Task: estimate the DFT (LDA) result for Oᵢ⁰ in Mg₂SnSiO₆ in R3 (vs. pure elements, 40 atoms/cell) (remark: doubtful: it includes the strain energy of another functional's geometry).
Answer: formation energy 1.54 eV

Q: What does DFT-PBE give for a Zr₂Ti₃N₅(100) slab in C2/m (thickness t = 9.0 Å)?
A: The surface energy is 2.56 J/m².

Q: What does RPBE give for BaPbTi₂O₆ in I4mm (remark: doubtful: it includes the strain energy of another functional's geometry)?
A: The energy of mixing from PbTiO3 and BaTiO3 in the P4mm structure is 2.766 meV/atom.

Task: estimate the DFT-HSE06 result for a zinc-blende aluminum phosphide(110) slab (thickness t = 11.7 Å).
Answer: electron affinity 4.23 eV

Task: estimate the PET-OMat-S (machine-learned potential) result for a tetragonal germania(110) slab (thickness t = 12.5 Å).
Answer: surface energy 0.80 J/m²

Q: What does revTPSS give for GeSb₂Se₄ in R3m (remark: doubtful: it includes the strain energy of another functional's geometry)?
A: The formation energy is -0.25 eV per atom.

Task: estimate the DFT-PBEsol result for InGaN₂ in P3m1.
Answer: lattice constant a 3.357 Å, lattice constant c 5.503 Å, density 6.574 g/cm³, mean distance to the nearest neighbour 1.995 Å and mean distance from Ga to its 4 nearest neighbours 1.999 Å

Q: What does DFT-PBE give for a scandia(0001) slab in R-3c (thickness t = 4.8 Å)?
A: The ionization energy is 3.94 eV.

Q: What does vdW-DF-C09 give for V_{Bi}⁰ in rucklidgeite (PbBi₂Te₄) (vs. pure elements, 28 atoms/cell) (remark: doubtful: it includes the strain energy of another functional's geometry)?
A: The formation energy is 2.62 eV.

Task: estimate the DFT-PBE result for Ta₂Mo in Fmmm.
Answer: lowest optical phonon at the zone centre (negative if imaginary) 98.63 cm⁻¹

Task: estimate the SevenNet-l3i5 (machine-learned potential) result for the (100) surface of Ta2O5 in Pmmn (9.7 Å film).
Answer: surface energy 0.75 J/m²

When Si3N4 (phase not stated) is measured, the mean surface energy is 1.8 J/m² (clean powder).
Task: estimate the DFT-PBEsol result for a beta-silicon nitride(0001) slab (thickness t = 7.3 Å).
Answer: surface energy 2.91 J/m²

Task: estimate the DFT-PBE result for a ZrTi₂N₃(001) slab in Immm (thickness t = 4.6 Å).
Answer: mean distance to the nearest neighbour 2.129 Å, distance between the film's outermost nuclei 3.128 Å and shortest distance between two atoms 2.060 Å

Q: What does DFT-PBEsol give for a Ga₄AlP₅(100) slab in I-4 (thickness t = 17.4 Å)?
A: The ionization energy is 4.68 eV.

Q: What does DFT-PBE give for a titanium monosulfide(10-10) slab in P6₃/mmc (thickness t = 8.5 Å)?
A: The mean distance to the nearest neighbour is 2.398 Å, the distance between the film's outermost nuclei is 7.535 Å and the shortest distance between two atoms is 2.336 Å.

In experiments on Fe (γ (fcc)), the ordered moment is 0.7 μB (for Fe, precipitates in fcc copper, 1.5-4.6 K, neutron diffraction).
Q: What does AM05 give for iron in I4/mmm?
A: The density of states within about 0.4 eV of the Fermi level is 1.376 states/eV per atom and the largest spin moment on one atom is 1.523 μB.

Task: estimate the DFT (LDA) result for Sb₃GaSe₄Te₂ in Cm (remark: doubtful: it includes the strain energy of another functional's geometry).
Answer: formation energy -0.21 eV per atom

Q: What does PBEsol+D3(BJ) give for SnPbSi₄C₃Ge₃ in Cm?
A: The density of states within about 0.4 eV of the Fermi level is 0.238 states/eV per atom.

Q: What does DFT (LDA) give for the (11-20) surface of InGa4As5 in R3m (6.1 Å film)?
A: The electron affinity is 4.83 eV.

Q: What does PET-OMAD-S (machine-learned potential) give for TaNbC2 in P4/mmm?
A: The elastic constant C44 is 100.3 GPa.

Q: What does HSE06@PBE give for a Zn₄Se₂TeS(100) slab in I-42m (thickness t = 5.7 Å)?
A: The calculated smallest direct gap is 3.070 eV.

Task: estimate the DFT-HSE06 result for Al2InGaTe4 in I222.
Answer: calculated band gap 0.00 eV

Task: estimate the DFT (LDA) result for PbScAlSnO₆ in R3.
Answer: electron effective mass 1.11 electron masses

In the lab, Mo (Im-3m) shows a mean surface energy of 1.96 J/m² (at melting point).
Q: What does DFT-r2SCAN give for a molybdenum(110) slab (thickness t = 4.5 Å) (remark: doubtful: it includes the strain energy of another functional's geometry)?
A: The surface energy is 2.91 J/m².